## trigonal ditantalum nitride (space group P-31m), P at a vacancy trap on the N sublattice, energetically preferred N site, 6 Ta in the coordination shell of P
PBEsol on rescaled r2SCAN geometries results
remark: not checked against measurements; the lowest interstitial has a host atom off its site, which may take a high barrier to reach; in the undisturbed crystal it would dissolve less, bind to vacancies more strongly and perhaps move faster
binding energy Eb between the vacancy and the P interstitial (zero-point vibrations omitted, positive if binding is favourable): 2.22 eV
trapping energy of interstitial phosphorus at the vacancy (positive if trapping is favourable, including r2SCAN zero-point energy): 2.22 eV

## NbSi2 (space group P6222), P trapped at a vacancy of Si, P next to 5 Nb and 7 Si
r²SCAN results
remark: not checked against measurements
binding energy Eb between the vacancy and the P interstitial (zero-point vibrations omitted, positive if binding is favourable): 5.55 eV
E_bind(P_i–vacancy) incl. ZPE (attraction positive): 5.56 eV

## tetragonal tungsten disilicide (space group I4/mmm), P at a vacancy trap on the W sublattice, P adjacent to 7 Si and 1 W
r²SCAN results
remark: not checked against measurements
binding energy Eb between the vacancy and the P interstitial (zero-point vibrations omitted, positive if binding is favourable): 4.42 eV
E_bind(P_i–vacancy) incl. ZPE (attraction positive): 4.44 eV

## cubic tungsten (space group Pm-3n), P–vacancy complex, most stable of the nonequivalent W vacancy sites, P neighboring 10 W
RPBE on rescaled r2SCAN geometries results
remark: not checked against measurements
binding energy Eb between the vacancy and the P interstitial (zero-point vibrations omitted, positive if binding is favourable): 6.28 eV
trapping energy of interstitial phosphorus at the vacancy (positive if trapping is favourable, including r2SCAN zero-point energy): 6.32 eV